DFT results

crystal	symmetry	case	method	remark	E_f [eV]
Mo4SeS7	Cm	neutral antisite Se on the S sublattice (site 2 of 7), 24-atom cell, from the pure elements	LDA	doubtful: it includes the strain energy of another functional's geometry	0.75